Relaxed structures from a DFT study of Sn on In's site at the In core of the 30° Shockley partial in InP (F-43m)

They can include metastable forms and reference structures, such as a clean host or a free molecule. Learned potentials proposed many of the starting structures, and made any amorphous part.

The defect in the perfect supercell (In287P288Sn, charge +1), relaxed in r2SCAN:
576
Lattice="21.7031 -20.4618 0 21.7031 20.4618 0 0 0 16.707" pbc="T T T"
P 21.703 -17.903 0
In 24.116 -17.051 0
P 16.88 -14.494 0
P 24.115 -14.493 0
In 19.292 -13.64 0
In 26.526 -13.642 0
P 12.058 -11.084 0
P 19.292 -11.083 0
P 26.527 -11.083 -0.001
In 14.469 -10.231 0
In 21.703 -10.23 0
In 28.936 -10.234 0.004
P 14.469 -7.674 0
P 21.704 -7.673 0
In 9.646 -6.822 0
In 16.88 -6.821 0
In 24.113 -6.819 0
In 31.345 -6.804 0.029
P 9.646 -4.264 0
P 16.88 -4.263 0
P 24.112 -4.262 0
P 31.34 -4.256 0
P 38.589 -4.256 0.008
In 4.826 -3.411 0
In 12.057 -3.413 0
In 19.29 -3.41 0
In 26.52 -3.406 0.001
In 33.744 -3.412 0.029
P 4.823 -0.853 0
P 12.057 -0.854 0
P 19.29 -0.852 0
P 26.523 -0.851 0
P 40.996 -0.849 0.001
In 0.004 0.003 0
In 7.235 -0.002 0
In 14.468 -0.003 0
In 21.701 0 0
In 28.932 0.005 0.001
In 36.175 0.003 0.004
P 7.233 2.557 0
P 14.469 2.556 0
P 21.703 2.558 0
P 28.937 2.559 0
P 36.172 2.556 -0.001
In 9.645 3.405 0
In 16.88 3.407 0.001
In 24.114 3.41 0
In 31.348 3.41 0
In 38.585 3.412 0
P 9.643 5.966 0.001
P 16.881 5.968 0.002
P 24.115 5.968 0
P 31.35 5.966 0
In 12.055 6.804 0.002
In 19.295 6.815 0
In 26.527 6.821 0
In 33.761 6.821 0
P 12.052 9.37 0.008
P 19.296 9.375 0.002
P 26.527 9.378 0
In 21.71 10.229 0
In 28.939 10.23 0
P 21.704 12.787 0.002
P 28.937 12.787 0
In 24.119 13.642 0.001
P 24.116 16.199 0
In 19.307 17.059 0.002
In 20.5 -17.049 2.089
P 20.498 -14.492 2.088
P 27.73 -14.496 2.089
In 15.675 -13.64 2.088
In 22.909 -13.64 2.088
P 15.675 -11.083 2.088
P 22.91 -11.083 2.088
P 30.139 -11.088 2.091
In 10.852 -10.232 2.088
In 18.086 -10.23 2.088
In 25.319 -10.231 2.088
P 10.852 -7.674 2.089
P 18.087 -7.673 2.088
P 25.325 -7.673 2.085
P 32.55 -7.681 2.096
In 13.263 -6.822 2.088
In 20.497 -6.82 2.088
In 27.734 -6.819 2.087
In 34.942 -6.804 2.108
P 6.029 -4.264 2.088
P 13.263 -4.264 2.088
P 20.496 -4.262 2.089
P 27.729 -4.263 2.087
P 34.972 -4.256 2.096
In 8.441 -3.412 2.088
In 15.674 -3.412 2.088
In 22.906 -3.409 2.089
In 30.133 -3.403 2.097
In 37.386 -3.399 2.099
P 1.206 -0.853 2.088
P 8.44 -0.854 2.088
P 15.674 -0.853 2.088
P 22.907 -0.852 2.089
P 30.143 -0.85 2.087
P 37.38 -0.847 2.091
In 3.619 -0.001 2.088
In 10.851 -0.003 2.088
In 18.085 -0.001 2.089
In 25.317 0.002 2.09
In 32.555 -0.003 2.087
In 39.794 0.006 2.091
P 3.616 2.557 2.088
P 10.851 2.556 2.088
P 18.085 2.559 2.089
P 25.32 2.558 2.089
P 32.557 2.553 2.085
P 39.79 2.561 2.089
In 6.028 3.407 2.089
In 13.263 3.405 2.089
In 20.497 3.409 2.089
In 27.73 3.412 2.089
In 34.967 3.412 2.088
P 13.263 5.966 2.09
P 20.498 5.968 2.09
P 27.732 5.968 2.089
P 34.967 5.967 2.088
In 8.437 6.813 2.091
In 15.672 6.821 2.086
In 22.911 6.819 2.089
In 30.144 6.82 2.088
P 15.671 9.389 2.084
P 22.91 9.378 2.09
P 30.144 9.377 2.089
In 10.843 10.22 2.098
In 18.09 10.228 2.086
In 25.323 10.23 2.089
P 18.074 12.788 2.084
P 25.32 12.788 2.09
In 20.495 13.643 2.086
In 27.733 13.64 2.089
P 20.499 16.199 2.09
In 22.914 17.053 2.089
P 21.704 -17.903 4.177
In 24.115 -17.052 4.177
P 16.881 -14.492 4.177
P 24.114 -14.494 4.177
In 19.293 -13.639 4.177
In 26.524 -13.644 4.177
P 12.058 -11.084 4.176
P 19.292 -11.082 4.176
P 26.524 -11.085 4.177
In 14.47 -10.23 4.177
In 21.703 -10.23 4.176
In 28.932 -10.234 4.179
P 14.47 -7.673 4.177
P 21.706 -7.672 4.176
P 28.936 -7.675 4.177
In 9.646 -6.822 4.177
In 16.881 -6.821 4.177
In 24.116 -6.82 4.175
In 31.34 -6.818 4.186
P 9.646 -4.265 4.177
P 16.88 -4.263 4.177
P 24.114 -4.263 4.176
P 31.348 -4.262 4.178
P 38.587 -4.26 4.18
In 4.825 -3.412 4.177
In 12.057 -3.412 4.177
In 19.29 -3.409 4.177
In 26.522 -3.409 4.178
In 33.755 -3.403 4.186
P 4.823 -0.854 4.176
P 12.057 -0.854 4.177
P 19.291 -0.851 4.178
P 26.526 -0.852 4.176
P 33.762 -0.85 4.177
P 40.997 -0.85 4.178
In 0.004 0.003 4.177
In 7.235 -0.003 4.177
In 14.468 -0.003 4.177
In 21.701 0.001 4.178
In 28.935 0.003 4.178
In 36.173 0.007 4.179
P 7.233 2.555 4.177
P 14.468 2.557 4.177
P 21.703 2.559 4.178
P 28.938 2.558 4.176
P 36.173 2.561 4.177
In 9.645 3.404 4.177
In 16.878 3.412 4.176
In 24.114 3.411 4.178
In 31.35 3.409 4.175
In 38.585 3.414 4.177
P 9.644 5.964 4.178
P 16.877 5.974 4.175
P 24.115 5.968 4.178
P 31.351 5.965 4.176
In 12.054 6.812 4.178
In 19.291 6.82 4.176
In 26.527 6.821 4.177
In 33.762 6.821 4.176
P 12.056 9.373 4.18
P 19.289 9.38 4.176
P 26.526 9.378 4.178
In 14.463 10.227 4.179
In 21.704 10.231 4.176
In 28.939 10.229 4.177
P 14.47 12.788 4.171
P 21.696 12.789 4.175
P 28.937 12.787 4.178
In 16.881 13.647 4.179
In 24.112 13.641 4.176
P 24.115 16.198 4.177
In 19.298 17.057 4.178
In 20.499 -17.049 6.265
P 20.497 -14.493 6.265
P 27.73 -14.496 6.265
In 15.676 -13.639 6.265
In 22.908 -13.641 6.265
P 15.676 -11.082 6.265
P 22.908 -11.083 6.265
P 30.14 -11.087 6.265
In 10.853 -10.232 6.265
In 18.087 -10.229 6.265
In 25.317 -10.232 6.265
P 10.852 -7.675 6.265
P 18.088 -7.672 6.265
P 25.319 -7.674 6.265
P 32.556 -7.677 6.265
In 13.263 -6.822 6.265
In 20.499 -6.82 6.265
In 27.726 -6.82 6.265
In 34.963 -6.819 6.265
P 6.028 -4.265 6.265
P 13.263 -4.264 6.265
P 20.497 -4.262 6.265
P 27.73 -4.263 6.265
P 34.97 -4.263 6.265
In 8.44 -3.413 6.265
In 15.674 -3.411 6.265
In 22.907 -3.41 6.265
In 30.137 -3.406 6.265
In 37.38 -3.402 6.265
P 1.207 -0.852 6.265
P 8.439 -0.855 6.265
P 15.674 -0.852 6.265
P 22.909 -0.852 6.265
P 30.143 -0.851 6.265
P 37.38 -0.849 6.265
In 3.619 -0.001 6.265
In 10.851 -0.004 6.265
In 18.084 0.003 6.265
In 25.319 0.001 6.265
In 32.553 0.005 6.265
In 39.793 0.005 6.265
P 3.617 2.557 6.265
P 10.851 2.555 6.265
P 18.084 2.563 6.265
P 25.321 2.558 6.265
P 32.556 2.559 6.265
P 39.79 2.56 6.265
In 6.028 3.407 6.265
In 13.261 3.405 6.265
In 20.496 3.411 6.265
In 27.732 3.411 6.265
In 34.967 3.414 6.265
P 13.262 5.965 6.265
P 20.495 5.97 6.265
P 27.733 5.968 6.265
P 34.968 5.97 6.265
In 8.437 6.815 6.265
In 15.672 6.819 6.265
In 22.908 6.821 6.265
In 30.145 6.818 6.265
P 15.672 9.38 6.265
P 22.906 9.379 6.265
P 30.145 9.375 6.265
In 10.845 10.226 6.265
In 18.085 10.231 6.265
In 25.32 10.231 6.265
P 18.083 12.79 6.265
P 25.315 12.788 6.265
In 20.498 13.643 6.265
In 27.73 13.639 6.265
P 20.499 16.2 6.265
In 22.913 17.053 6.265
In 31.34 -6.818 8.344
In 33.755 -3.403 8.344
P 21.704 -17.903 8.353
In 24.115 -17.052 8.353
P 16.881 -14.492 8.354
P 24.114 -14.494 8.354
In 19.293 -13.639 8.354
In 26.524 -13.644 8.353
P 12.058 -11.084 8.354
P 19.292 -11.082 8.354
P 26.524 -11.085 8.353
In 14.47 -10.23 8.354
In 21.703 -10.23 8.354
In 28.932 -10.234 8.351
P 14.47 -7.673 8.353
P 21.706 -7.672 8.355
P 28.936 -7.675 8.353
In 9.646 -6.822 8.353
In 16.881 -6.821 8.353
In 24.116 -6.82 8.355
P 9.646 -4.264 8.353
P 16.88 -4.263 8.353
P 24.114 -4.263 8.354
P 31.348 -4.262 8.352
P 38.587 -4.26 8.351
In 4.825 -3.412 8.354
In 12.057 -3.412 8.353
In 19.29 -3.409 8.353
In 26.522 -3.409 8.353
P 4.823 -0.854 8.354
P 12.057 -0.854 8.354
P 19.291 -0.851 8.352
P 26.526 -0.852 8.354
P 33.762 -0.85 8.353
P 40.997 -0.85 8.353
In 0.004 0.003 8.353
In 7.235 -0.003 8.354
In 14.468 -0.003 8.353
In 21.701 0 8.353
In 28.935 0.003 8.353
In 36.173 0.007 8.351
P 7.233 2.555 8.354
P 14.468 2.557 8.353
P 21.703 2.559 8.352
P 28.938 2.558 8.354
P 36.173 2.561 8.353
In 9.645 3.405 8.353
In 16.878 3.412 8.354
In 24.114 3.411 8.352
In 31.35 3.409 8.355
In 38.585 3.414 8.353
P 9.644 5.964 8.353
P 16.877 5.974 8.356
P 24.115 5.968 8.352
P 31.351 5.965 8.355
In 12.054 6.812 8.352
In 19.291 6.82 8.354
In 26.527 6.821 8.353
In 33.762 6.821 8.354
P 12.056 9.373 8.351
P 19.289 9.38 8.354
P 26.526 9.378 8.353
In 14.463 10.227 8.352
In 21.704 10.231 8.354
In 28.939 10.229 8.353
P 14.47 12.788 8.36
P 21.697 12.789 8.356
P 28.937 12.787 8.353
In 16.881 13.647 8.352
In 24.113 13.641 8.355
P 24.115 16.198 8.353
In 19.298 17.057 8.352
In 20.5 -17.049 10.441
P 20.498 -14.492 10.442
P 27.73 -14.496 10.441
In 15.675 -13.64 10.442
In 22.909 -13.64 10.442
P 15.675 -11.083 10.442
P 22.91 -11.083 10.442
P 30.139 -11.088 10.439
In 10.852 -10.232 10.442
In 18.086 -10.23 10.442
In 25.32 -10.231 10.442
P 10.852 -7.674 10.441
P 18.087 -7.673 10.442
P 25.325 -7.673 10.445
P 32.55 -7.681 10.434
In 13.263 -6.822 10.442
In 20.497 -6.82 10.442
In 27.734 -6.82 10.443
In 34.942 -6.804 10.422
P 6.029 -4.264 10.442
P 13.263 -4.264 10.442
P 20.496 -4.262 10.442
P 27.729 -4.263 10.443
P 34.972 -4.256 10.434
In 8.441 -3.412 10.442
In 15.674 -3.412 10.442
In 22.906 -3.409 10.441
In 30.133 -3.404 10.433
In 37.386 -3.399 10.432
P 1.206 -0.853 10.442
P 8.44 -0.854 10.442
P 15.674 -0.853 10.442
P 22.908 -0.852 10.441
P 30.143 -0.85 10.443
P 37.381 -0.847 10.44
In 3.619 -0.001 10.442
In 10.851 -0.003 10.442
In 18.085 0 10.441
In 25.317 0.002 10.441
In 32.555 -0.003 10.443
In 39.795 0.006 10.44
P 3.616 2.557 10.442
P 10.851 2.556 10.442
P 18.085 2.559 10.441
P 25.32 2.558 10.441
P 32.557 2.553 10.445
P 39.79 2.561 10.441
In 6.028 3.407 10.441
In 13.263 3.405 10.441
In 20.497 3.409 10.441
In 27.73 3.412 10.441
In 34.967 3.412 10.442
P 13.263 5.966 10.44
P 20.498 5.968 10.441
P 27.732 5.968 10.441
P 34.967 5.967 10.443
In 8.437 6.813 10.44
In 15.672 6.822 10.445
In 22.911 6.819 10.441
In 30.144 6.82 10.442
P 15.671 9.389 10.446
P 22.91 9.378 10.441
P 30.144 9.377 10.442
In 10.843 10.22 10.432
In 18.089 10.228 10.444
In 25.323 10.23 10.441
P 18.074 12.788 10.446
P 25.32 12.788 10.441
In 20.495 13.643 10.445
In 27.733 13.64 10.441
P 20.499 16.199 10.44
In 22.914 17.053 10.442
P 21.703 -17.903 12.53
In 24.116 -17.051 12.53
P 16.88 -14.494 12.531
P 24.115 -14.493 12.53
In 19.292 -13.64 12.53
In 26.526 -13.642 12.53
P 12.058 -11.084 12.53
P 19.292 -11.083 12.53
P 26.528 -11.083 12.531
In 14.469 -10.231 12.53
In 21.703 -10.23 12.53
In 28.936 -10.234 12.526
P 14.469 -7.674 12.53
P 21.704 -7.673 12.53
P 28.948 -7.675 12.537
In 9.646 -6.822 12.53
In 16.88 -6.821 12.53
In 24.113 -6.819 12.53
In 31.345 -6.804 12.502
P 9.646 -4.264 12.53
P 16.88 -4.263 12.53
P 24.112 -4.262 12.53
P 31.34 -4.256 12.53
P 38.589 -4.256 12.523
In 4.826 -3.411 12.53
In 12.057 -3.413 12.53
In 19.29 -3.41 12.53
In 26.519 -3.406 12.529
In 33.744 -3.412 12.501
P 4.823 -0.853 12.53
P 12.057 -0.854 12.53
P 19.29 -0.852 12.53
P 26.524 -0.851 12.53
P 33.765 -0.862 12.537
P 40.996 -0.849 12.53
In 0.004 0.003 12.53
In 7.235 -0.002 12.53
In 14.468 -0.003 12.53
In 21.701 0 12.53
In 28.932 0.004 12.529
In 36.175 0.003 12.526
P 7.234 2.557 12.53
P 14.469 2.556 12.53
P 21.703 2.558 12.53
P 28.937 2.559 12.53
P 36.172 2.556 12.531
In 9.645 3.405 12.53
In 16.88 3.407 12.529
In 24.114 3.41 12.53
In 31.348 3.411 12.53
In 38.585 3.412 12.53
P 9.643 5.966 12.53
P 16.882 5.968 12.528
P 24.115 5.968 12.53
P 31.35 5.966 12.53
In 12.055 6.804 12.528
In 19.296 6.815 12.53
In 26.527 6.821 12.53
In 33.761 6.821 12.53
P 12.053 9.37 12.522
P 19.296 9.376 12.529
P 26.527 9.378 12.53
In 14.462 10.2 12.542
In 21.71 10.229 12.53
In 28.939 10.23 12.53
P 14.46 12.795 12.544
P 21.704 12.787 12.528
P 28.937 12.787 12.53
In 24.119 13.642 12.529
In 16.907 13.659 12.543
P 24.116 16.199 12.53
In 19.307 17.059 12.529
In 20.497 -17.052 14.619
P 20.497 -14.495 14.619
P 27.735 -14.49 14.618
In 15.675 -13.64 14.619
In 22.908 -13.642 14.618
P 15.675 -11.084 14.619
P 22.909 -11.084 14.619
P 30.149 -11.074 14.619
In 10.852 -10.232 14.619
In 18.086 -10.23 14.619
In 25.319 -10.231 14.618
P 10.852 -7.674 14.619
P 18.086 -7.673 14.619
P 25.322 -7.673 14.618
P 32.572 -7.668 14.619
In 13.263 -6.822 14.619
In 20.497 -6.82 14.618
In 27.728 -6.816 14.618
Sn 34.966 -6.821 14.619
P 6.029 -4.264 14.619
P 13.263 -4.264 14.619
P 20.496 -4.262 14.619
P 27.727 -4.261 14.618
P 34.967 -4.281 14.618
In 8.441 -3.412 14.619
In 15.674 -3.412 14.618
In 22.905 -3.409 14.618
In 30.129 -3.4 14.619
In 37.411 -3.412 14.619
P 1.207 -0.851 14.619
P 8.44 -0.854 14.619
P 15.674 -0.853 14.619
P 22.907 -0.852 14.619
P 37.37 -0.861 14.619
P 30.14 -0.848 14.619
In 3.621 0.002 14.619
In 10.852 -0.004 14.618
In 18.085 -0.001 14.618
In 25.317 0.002 14.618
In 32.549 0.002 14.618
In 39.79 -0.002 14.619
P 3.619 2.56 14.619
P 10.851 2.556 14.618
P 18.085 2.559 14.619
P 25.319 2.559 14.619
P 32.556 2.555 14.619
P 39.786 2.554 14.619
In 6.031 3.411 14.618
In 13.263 3.403 14.618
In 20.497 3.408 14.619
In 27.73 3.412 14.618
In 34.966 3.411 14.619
P 13.263 5.965 14.619
P 20.499 5.967 14.619
P 27.732 5.968 14.619
P 34.967 5.967 14.619
In 8.443 6.821 14.619
In 15.677 6.805 14.618
In 22.912 6.819 14.619
In 30.144 6.82 14.619
P 15.684 9.372 14.619
P 22.911 9.377 14.619
P 30.144 9.377 14.619
In 10.864 10.199 14.619
In 18.1 10.221 14.619
In 25.324 10.231 14.619
P 18.096 12.782 14.619
P 25.32 12.788 14.619
In 20.513 13.644 14.619
In 27.733 13.64 14.619
P 20.501 16.2 14.619
In 22.916 17.054 14.619
P 28.947 -7.675 16.7
P 33.765 -0.861 16.7
In 14.461 10.199 16.695
P 14.46 12.794 16.694
In 16.907 13.659 16.695
